DFT results

amorphous In-Ga-Zn oxide (In:Ga:Zn = 1:1:2), O atom (of a hydroxyl; neighbours Zn at 1.98 Å (which has 5 O), Zn at 2.05 Å (4 O), In at 2.33 Å (6 O); H at 1.002 Å; 1.0 Å from the defect) at interstitial H (charge +1; as a hydroxyl; nearest metals Zn at 2.2 Å, Zn at 2.4 Å, Zn at 2.5 Å, Ga at 2.5 Å and In at 2.7 Å) / r²SCAN (remark: such values missed their lab check; a learned potential made the glass) / ¹⁷O quadrupolar coupling constant C_Q: -3.83 MHz / electric-field-gradient (EFG) asymmetry η: 0.09
isolated Se⁰–Te⁰ atom pair, head-on approach along the lowest potential curve found, at the stated c.m. energy / scalar-relativistic Hartree-Fock (remark: not checked against measurements) / minimum internuclear distance at a collision energy of 1 eV: 1.988 Å / minimum internuclear distance at a collision energy of 3 eV: 1.889 Å / minimum internuclear distance at a collision energy of 10 eV: 1.708 Å / minimum internuclear distance at a collision energy of 30 eV: 1.479 Å / minimum internuclear distance at a collision energy of 100 eV: 1.180 Å / minimum internuclear distance at a collision energy of 300 eV: 0.922 Å
*MoCl₅ + *B → *MoCl₄ + *BCl on Mo(321) / r2SCAN+rVV10//rev-vdW-DF2 (remark: the same calculation in rev-vdW-DF2 missed its lab check; the barrier may be far too high, as the path may not begin at the reactant's lowest pose; further bonds break past the saddle) / activation barrier with respect to the separately adsorbed reactants: 1.35 eV
O(2×2)/Ru(0001) surface with hcp-site O at 1/4 ML coverage, C atom (in C2H6NSi; bonded to 3 H and N; one of 2 alike) of reacted SiH3(NMe2) (split into C2H7NSi (on Ru) and 2 × H (on Ru)), 0.99 nm⁻² coverage / r2SCAN ΔSCF on r2SCAN+rVV10 geometries (remark: not checked against measurements; other products may be lower) / initial-state part of the C 1s shift (relative to C bonded to 3 H and N in gaseous SiH3(NMe2), after adding the adsorbate-free surface's work function): 1.23 eV
TiN(111), with a full layer of NH in the places of the next N versus amorphous HfO2 with 6.7 OH per nm², initial uptake of tetrakis(dimethylamido)hafnium after the inhibitor butanethiol (100 Pa; a full layer wherever it stays), P_prec = 10 Pa / transition-state theory on r2SCAN+rVV10 (no better than guessing on published processes) (remark: this method missed its lab check on sticking probabilities; first steps on ideal surfaces, not a film's selectivity; one patch of a glass that a learned potential made; the limits are for a further step that takes 1 s or no time; this approach missed its lab check on selectivity; uptake on HfO2 may be too low) / lower limit of log10 of the uptake rate on NH-covered TiN over that on HfO2 (150 °C): -7.2 / lower limit of log10 of the uptake rate on NH-covered TiN over that on HfO2 (250 °C): -7.5 / upper limit of log10 of the uptake rate on NH-covered TiN over that on HfO2 (150 °C): -2.9 / upper limit of log10 of the uptake rate on NH-covered TiN over that on HfO2 (250 °C): -1.8
melt-quenched amorphous InGaZnO₄ (quench rate 3 K/ps), O atom (bonded to 1 In and 3 Zn at 1.92 to 2.36 Å), pristine structure from quench run 1 / r2SCAN with semicore states (remark: such values missed their lab check; a learned potential made the glass) / ¹⁷O quadrupolar coupling constant C_Q: -2.35 MHz
a 4-atom Rh cluster on Ag(111), unreacted with the surface / r2SCAN+rVV10 (remark: this method missed its lab check; its magnetic state differs between methods) / energy of the heaped or upright form less the flat-lying form: 1.02 eV
HBr-adsorbed α-quartz SiO₂(0001) (1.4 molecules/nm², initially bare with Si–O–Si termination), periodic surface cell, 1.44 nm² in area / r2SCAN+rVV10 (remark: a rebuilt layer, which a real surface needn't reach) / mean net atomic charge (Bader) before modification, surface Si that gains 1 added Br neighbors: 3.35 e / mean Bader charge of surface Si bonded to 1 added Br, after modification: 3.25 e / ⟨d(Si–O)⟩ of the intact back bonds before modification for surface Si bonded to 1 of the added Br atoms: 1.607 Å / post-modification average Si–O back-bond distance (unbroken bonds) at surface Si sites with 1 added Br: 1.611 Å
interstitial H in the near-interface region of the Al₂O₃/Al₀.₂₅Ga₀.₇₅N(0001) system, a-Al₂O₃ on Ga-face Al₀.₂₅Ga₀.₇₅N(0001), interface 1, 2.4 Å into the a-Al₂O₃, 1 O neighbours for q = +1, 3 Al for q = -1 / HISS (remark: one site in one model; a metastable level in HSE06; the same calculation in HSE06 missed its lab check) / defect transition level (0/-1) above EV of Al₀.₂₅Ga₀.₇₅N: 1.67 eV
gas-phase reaction Pb(NH2)2 → Pb(NH2) + NH2 / PBE0-D3(BJ) (remark: not checked against measurements) / bond dissociation energy at 298 K (as an enthalpy): 247.8 kJ/mol / ΔS of reaction at T = 298 K and p = 1 bar: 144 J/(mol K)
the reaction CH3CH* + O* → CH2CH* + OH* on Co(0001) / rev-vdW-DF2 (remark: this method missed its lab check) / activation barrier with respect to the separately adsorbed reactants: 1.19 eV
hexagonal MoSi₂(101̄1) slab with a layer of N adatoms on its Si-terminated surface, slab area 1.07 × 10⁻¹⁴ cm² per cell / rev-vdW-DF2 (remark: the surface itself rearranges; a forced packing, past saturation) / work function of the adsorbate-covered surface at 15.0 per nm²: 5.48 eV / average Bader charge per adsorbate at a coverage of 15.0 nm⁻²: -2.02 e
dissociation of adsorbed WF₃ into WF₂* and F* on Si-terminated t-WSi₂(112) (tetragonal) / r2SCAN+rVV10//rev-vdW-DF2 (remark: the same calculation in rev-vdW-DF2 missed its lab check; further bonds break past the saddle) / forward activation barrier from the adsorbed reactant: 0.07 eV
homogeneous gas reaction in which MoO₂Br₂ and SiH(CH₃)₃ swap ligands to yield MoH(O)₂Br and SiBr(CH₃)₃ / ωB97X-D3(BJ) / molar reaction entropy ΔrS at T = 298 K and p = 1 bar: 9.0 J/(mol K) / ZPE contribution to the enthalpy of reaction: -1.9 kJ/mol
polar o-phase ZrO₂ (Pca2_1) doped with Sc on 6.25% of cation sites, with 1.56% of the O sites vacant for charge compensation and a further 1.56% vacant uncompensated, σ = 0, Zr₃₀Sc₂O₆₂ SQS (one configuration), monodomain, direction 1 = longest axis, direction 3 = +P defined from the fluorite structure / r²SCAN (remark: not checked against measurements) / C11: 341 GPa / C22: 371 GPa / C33: 371 GPa / C23: 125 GPa / C13: 105 GPa / C12: 135 GPa
wurtzite-type GaN with calcium substituted on 16.7% and silicon on 16.7% of the cation sites, zero stress, one Ga₃₂Ca₈Si₈N₄₈ special quasirandom structure (SQS) / PBEsol (remark: the same calculation in r2SCAN+rVV10 missed its lab check) / high-frequency dielectric constant perpendicular to the c axis: 5.82 / out-of-plane optical dielectric constant (parallel to c): 5.93